Ga replacing Hf near the interface of an amorphous HfO$_{2}$ layer on amorphous InGa$_{3}$Zn$_{2}$O$_{8}$, 1.9 Å from interface 1 in a-HfO$_{2}$, coordinated by 6 O by HSE06 hybrid DFT (remark: one site in one model; this method missed its lab check) → isotropic O-17 hyperfine coupling constant of the atom with the largest spin density, charge state 0 -47.7 MHz